At the LDA level, W2Co3Al (space group Cmmm, no. 65) shows a calculated bandgap energy of 0.00 eV. At the PET-OMat-S (machine-learned potential) level, NbMo3Pd8 (space group C2/m, no. 12) shows a volume of 15.3 Å³/atom. At the r²SCAN level, CaRh2C2 (space group Fddd, no. 70) shows a volume of 13.6 Å³/atom. At the rev-vdW-DF2 level, Cs2Pt3Se4 (space group Fmmm, no. 69) shows a formation energy of -0.65 eV per atom. At the r²SCAN level, Cs4ZnSb2 (space group R-3m, no. 166) shows a calculated density of 3.729 g/cc, an average nearest-neighbor distance of 3.288 Å, a unit-cell parameter a of 6.525 Å, a lattice constant c of 30.45 Å and a mean first-shell distance at the Cs site of 4.281 Å. According to HISS+SOC, CuIn4AlS8 (space group P-42m, no. 111) (lattice fixed to that of CuIn4AlSe8) has a calculated bandgap energy of 2.01 eV. According to r²SCAN, HfScZn2 (space group Fm-3m, no. 225) has a frequency of the lowest Γ-point optical mode (negative values denote imaginary frequencies) of 144.5 cm^-1, an electron-phonon coupling strength λ of 0.279 and an average distance an electron travels between collisions at 300 K of 4.598 nm. At the HSE06 level, Fe6Al3VSi2 (space group Cmmm, no. 65) (+1.6% strain applied along the [001] axis) shows a volume of 10.9 Å³/atom. According to HSE06, LiYSe2 (space group P4/mmm, no. 123) has a formation energy of -1.84 eV per atom. According to GGA-PBEsol, ReMo2Mn (space group F-43m) (remark: not the ground state) has a density of states N(E) averaged over approximately E_F ± 0.2 eV of 1.046 states/eV per atom, a ⟨v_F⟩ of 2.371 10⁵ m/s, a degree of spin polarisation around E_F of 52.28 %, a Voigt–Reuss–Hill shear modulus of 92.82 GPa, an aggregate Young's modulus Y (VRH) of 249.6 GPa and a single-crystal elastic constant C11 of 355.1 GPa. At the r²SCAN level, Na2CuGaF6 (space group C2/m) shows a calculated density of 3.540 g/cc, an average nearest-neighbor distance of 1.922 Å, a unit-cell parameter a of 6.686 Å, a length of lattice vector b of 8.538 Å, a lattice constant c of 5.521 Å and an interaxial angle β in the conventional cell of 119.2 degrees. At the PET-OMat-S (machine-learned potential) level, CsRb2NbSe3Te (space group Cm) (+1% uniaxial strain along [010]) shows a frequency of the lowest Γ-point optical mode (negative values denote imaginary frequencies) of 30.51 cm^-1. At the HSE06+BSE level, GeSiO4 (space group Cmmm, no. 65) (under biaxial strain of -3% in the (001) plane) shows a RI at 589 nm (incl. excitons) of 1.913. According to HSE06, Pd2Ga3 (space group P-3m1, no. 164) has a frequency of the lowest Γ-point optical mode (negative values denote imaginary frequencies) of 96.82 cm^-1. According to LDA, Ba2TlSbO6 (space group I4/m, no. 87) has a frequency of the lowest Γ-point optical mode (negative values denote imaginary frequencies) of 47.26 cm^-1. At the rSCAN level, SiC (space group Ama2, no. 40) shows a density of states N(E) averaged over approximately E_F ± 0.4 eV of 0.153 states/eV per atom. According to HSEsol, primitive-mixed CuAu Cu2ZnSnS4 (under biaxial strain of -1.2% in the (001) plane) has a calculated direct gap E_g,dir of 1.206 eV, an E_strain of 1.903 meV per atom and a mean in-plane stress (negative in compression) of -1.163 GPa. According to HISS, CuNiSn4 (space group P4/mmm, no. 123) has a volume of 20.8 Å³/atom. According to LDA, Sc2ZnIn (space group P4/mmm, no. 123) (remark: without LO-TO splitting) has a maximum zone-center phonon frequency (no LO-TO splitting) of 234 cm^-1. According to HISS, Mg3Cd3S4Te2 (space group P3m1) has a volume of 27.1 Å³/atom. According to EAM (force field), Ru (+2% axial strain along [1-100] at fixed cross-section) has an E_strain of 6.717 meV per atom and a σ (uniaxial, tension positive) of 7.072 GPa. At the PET-MAD-S 1.6 (machine-learned potential) level, HgZn2SSe2 (space group Cm, no. 8) shows a formation energy of -0.68 eV per atom. At the PET-OMat-S (machine-learned potential) level, CoSnCl5F (space group P1, no. 1) (pressure: 2 GPa) (remark: without LO-TO splitting) shows a maximum zone-center phonon frequency (no LO-TO splitting) of 391 cm^-1. According to LDA, CdPb2SeTe2 (space group I-4m2, no. 119) has a calculated bandgap energy of 0.65 eV.